DFT results

## bilayer of HfSSe (Se-Hf-S from the bottom) on GaSe sliding from AbbA BcA to AbbA CaB stacking, stacking sequence read from the bottom up, capital letters denote anions, lattice-matched by strain
rev-vdW-DF2 results
remark: not checked against measurements
lattice const.: 3.728 angstrom
change in the electrostatic potential jump, upper minus lower vacuum: 102.4 mV
switchable vertical polarization in 2D (half the absolute difference in areal dipole density between the two states): 0.453 pC/m

## amorphous indium zinc oxide with an atomic In:Zn ratio of 5:1, O atom (bonded to 2 In and 1 Zn; 3.97 Å from the defect) at interstitial H (charge -1; as H on metal; nearest metals In at 1.8 Å, In at 1.9 Å, In at 2.1 Å, Zn at 3.1 Å and In at 3.4 Å)
HSE06 on r²SCAN geometries results
remark: such values missed their lab check; a learned potential made the glass; the structure isn't a minimum in HSE06; usually not the lowest form at this charge
C_Q(¹⁷O): 5.39 MHz

## Fe(110) + adatom, reaction Fe* + 2 HCl(g) + CO(g) → FeCl2(CO)(g) + H2(g) at the added Fe atom (originally bonded to 4 Fe), periodic surface cell, 1.44 nm² in area
rev-vdW-DF2//r²SCAN+rVV10 results
remark: not checked against measurements
overall reaction energy, normalised to the number of atoms removed: -0.78 eV

## amorphous gallium zinc oxide with an atomic Ga:Zn ratio of 1:2, O atom (of a hydroxyl; neighbours Ga at 1.88 Å (which has 4 O), Zn at 1.98 Å (4 O); H at 1.037 Å; 1.04 Å from the defect) at interstitial H (charge +1; as a hydroxyl; nearest metals Ga at 2.3 Å, Zn at 2.4 Å, Ga at 2.4 Å, Ga at 2.6 Å and Zn at 2.7 Å)
r²SCAN ΔSCF results
remark: a learned potential made the glass; without the cell's charged background, about 0.2 eV higher per unit of positive charge
ΔE_B(O 1s) with respect to the pristine-film O average: 1.27 eV

## interstitial B at the metastable form of the Σ5 (310)[001] symmetric tilt grain boundary in θ-CuAl2, one solute atom per 0.91 nm²
DFT (r2SCAN) results
remark: not checked against measurements; on the faces it's nearly two separate defects; the fracture surfaces are metastable
ΔW_sep per solute atom (Rice-Wang), solute at the most stable site of either fracture surface, negative for embrittlement: -0.02 eV
change in work of separation per unit area (solute at its most stable site on either fracture surface): 0.00 J/m2
E(solute at its most stable site on either fracture surface) − E(solute on an interstitial site in bulk CuAl₂): -0.79 eV

## clean GaN(0001) with a 2×2 Ga-adatom reconstruction, reaction B(C2H5)3(g) → B(C2H5)2* + C2H5* (dissociative adsorption; B(C2H5)2 goes to the Ga adatom and C2H5 to the Ga rest atom) at an adatom and the nearest rest atom (bare Ga and bare Ga), slab model with a 1.05 nm² lateral cell
HSE06-D3(BJ)//r²SCAN+rVV10 results
remark: not checked against measurements
ΔE_ads before reaction (negative if bound): -1.14 eV
reaction energy relative to the separated reactants: -0.83 eV

## β-Si3N4(0001) with 6.0 NH2 and 6.0 NH per nm², N atom (in BClH3N2; bonded to H, B and N) of the adsorbed product of the step N-BCl2* + N2H4 → N-BCl(NHNH2)* + HCl (earlier: BCl3 binds at N-H and loses Cl as HCl), coverage 0.67 per nm²
PBEsol ΔSCF on r²SCAN+rVV10 geometries results
remark: its lab check passed, but had no case like this; the product may have lower forms
E_B(N 1s) (adsorbate-free surface E_vac = 0, calibrated to one experimental line): 403.48 eV
nitrogen 1s core-electron binding energy shift (ΔCEBE) from the same level in the substrate: 2.93 eV

## α-cristobalite SiO₂(101) surface with 4.9 single silanols/nm², etch step (*O)3Si(SH) + HF(g) + H2O(g) → (*O)3SiF + H2O(g) + H2S(g) (HF replacing SH, with H2O as the proton's relay), simulation box with 1.63 nm² in-plane area
rev-vdW-DF2//r²SCAN+rVV10 results
remark: r2SCAN+rVV10 missed its lab check on barriers
reaction barrier measured from the adsorbed initial state: 1.25 eV

## oxidative addition PtCl₂(CO)₂(g) + HF(g) → PtHCl₂F(CO)₂(g)
PBE0-D3(BJ)//ωB97X-D3(BJ) results
remark: the same calculation in ωB97M-V missed its lab check on transition metals' reaction enthalpies
enthalpy change of the reaction at 298 K: 183.0 kJ/mol

## the aqueous cleavage of the Zn-O bond of Zn(OH)(H2O)2-OZn(OH)(H2O)2 (a cluster model of an oxide of In, Ga, Zn or Sn, such as IGZO or ITO) by NH2OH (by its O), 3 further explicit waters, etchant at 1 mol/L, a path on which the metal first binds the new group
ωB97M-V/SMD//B3LYP-D4 results
remark: this method missed its lab check; the metal has fewer neighbors than in many solids, so may react far more easily than its film; the metal may hold too few waters; ωB97M-V's barriers on metals are below measured ones; forms with a further bridge, which can be much lower, were left out
gas-phase electronic energy component of the Gibbs free energy of activation at 25 °C: 8.7 kJ/mol
implicit-solvent correction to the activation free energy at 25 °C: 25.2 kJ/mol
ZPE contribution to ΔG‡ at 25 °C: -0.6 kJ/mol
ΔH_therm contribution to ΔG‡(25 °C): -3.3 kJ/mol
−TΔS contribution to ΔG‡ at 25 °C: 6.2 kJ/mol

## baddeleyite (ZrO₂), complex of Zr-site Y and Zr-site Ti, charge-state-specific ground-state geometry
DFT (r2SCAN) results
remark: the pair may not be bound; the supercell may bias an open shell's anisotropy; not checked against measurements
change in formation energy per unit tensile biaxial strain in the (001) plane for charge state -2 with the Fermi level at the valence band maximum: -112 meV/%
dE_f/dε (uniaxial stress ∥ [100], tensile ε > 0, q = -2, E_F = E_VBM): -97 meV/%

## 2D α-In₂Se₃-like AlGaSe₂Te with the bottom-to-top atomic sequence Se-Al-Te-Ga-Se, relaxed from a polar start, tetrahedral metal below and octahedral metal above
HSE06 on r²SCAN+rVV10 geometries results
remark: not checked against measurements; the polar form is unstable; another form is lower than the polar one
E_VBM(Γ) − E_vac (top side): -5.486 eV
E_CBM at M w.r.t. the vacuum above the top surface: -5.010 eV

## aqueous conversion of [La(C4H5O6)(H2O)7]²⁺ (square antiprismatic, singlet, ligand bound by 1 carboxyl O, protonated at alcohol O ×2 and carboxyl O) to [La(C4H5O6)(H2O)5]²⁺ (square antiprismatic, singlet, ligand bound by 2 alcohol OH and 1 carboxyl O, protonated at carboxyl O and coordinated alcohol O ×2), balanced by liquid water; ligand, in any protonation state: L-tartrate
PBE0-D3(BJ)/SMD//B3LYP-D4 with no outer waters results
remark: not checked against measurements
standard free energy change ΔG° at 25 °C: -0.1 kJ/mol

## adsorbate-free CoSi₂(111) cut to expose an intact Si-Co-Si sandwich layer, Hf atom (in HfI3; bonded to 3 I, and to 4 Si and 3 Co of the surface) of reacted HfI4 (split into HfI3 (on Co and Si) and I (on Co and Si)), adsorbed at a surface density of 0.91 × 10¹⁴ per cm²
PBEsol ΔSCF on r²SCAN+rVV10 geometries results
remark: not checked against measurements; other products may be lower; less sure for a transition metal in a compound
E_B(Hf 4f7/2) + Φ(adsorbate-free surface) − E_B(Hf 4f7/2 of Hf bonded to 4 I in gas-phase HfI₄): -2.48 eV

## zinc-blende GeSi in F-43m, Rh on Ge's site, ordered model, neutral, 1 unpaired electron, 1e20 defects/cm³
PBEsol (partly with r²SCAN force constants) + T-matrix and Boltzmann transport results
remark: the same calculation in r2SCAN missed its lab check; leaves out scattering by the defect's spin or reorientation; rough, as its electronic state depends on the k-points; the real, disordered material conducts heat much less well
average mass-only phonon-defect scattering rate at 0.5 THz: 0.0021 ns⁻¹
average mass-only phonon-defect scattering rate at 1 THz: 0.040 ns⁻¹
average mass-only phonon-defect scattering rate at 1.5 THz: 0.29 ns⁻¹
average mass-only phonon-defect scattering rate at 2 THz: 2.3 ns⁻¹
average mass-only phonon-defect scattering rate at 3 THz: 13 ns⁻¹
average mass-only phonon-defect scattering rate at 4 THz: 9.4 ns⁻¹

## HfZrO4 in Pc, W on Hf's site, polar orthorhombic phase, Hf and Zr in alternate (001) planes, charge -1, spin 3/2, about C1 symmetry, nucleus: O with 1 Hf at 2.03 Å and 2 Zr at 2.03 to 2.14 Å, 2.8 Å from the atom with the most spin
r²SCAN on HSE06 geometries results
remark: in a test radical the isotropic part was over 25% off the all-electron value
isotropic ¹⁷O HFCC: -10.4 MHz
axial component of the ¹⁷O hyperfine tensor, (A∥ − A_iso)/2: -1.02 MHz